DFT results

Pb5 S3 Te3 Zn1 (P3m1, trigonal), fixed Pb$_{5}$CdS$_{3}$Te$_{3}$ cell
functional: r²SCAN
onset of strong absorption (10 per μm): 1.638 eV
reflectance at 589 nm: 50.43 %
refractive index at 589 nm: 5.439
extinction coefficient at 589 nm: 1.557
refractive index at 193 nm: 1.178
extinction coefficient at 193 nm: 1.766

Al5 H9 (I4mm, tetragonal)
functional: HSE06+BSE
binding energy of the lowest direct exciton: 1.273 eV
energy of the lowest bright exciton: 1.921 eV

Mo2 Nb1 S3 Se3 (P3m1, trigonal)
functional: r²SCAN
density of states within about 0.2 eV of the Fermi level: 0.300 states/eV per atom

Co3Ir2Si5 (C2/m), +1.6% uniaxial strain along [100], other dimensions held
functional: PET-MAD-S 1.6 (machine-learned potential)
energy relative to the unstrained cell: 2.330 meV/atom
uniaxial stress, positive in tension: 3.800 GPa

C$_{4}$H$_{6}$N$_{4}$O$_{3}$S$_{2}$ (P$\bar{1}$, triclinic), 2 GPa
functional: HSE06+D3(BJ)
remark: doubtful: the cell isn't fully relaxed
calculated band gap: 4.33 eV

Ba3 Fe1 O9 Ta2 (P$\bar{3}$m1, trigonal), -1.5% isotropic strain within the (0001) plane
functional: r²SCAN+rVV10
magnetic moment: 0.27 μB per atom

C$_{8}$H$_{10}$N$_{2}$O$_{6}$ (P1, triclinic)
functional: evGW0@r²SCAN
calculated smallest direct gap: 6.617 eV

carbon dioxide (CO$_{2}$) (P4$_{2}$/mnm, tetragonal), P42/mnm symmetry prior to optimization
functional: RPA@r²SCAN
formation energy: -1.37 eV per atom